Calculated properties

- anatase TiO2 in I41/amd, Ni on Ti's site, net spin 2 μB at charge +2 and 1 μB at charge +1: HISS (remark: the same atoms are lower as another defect; such values missed their lab check) vertical photoluminescence energy for electron capture at charge +2 1.95 eV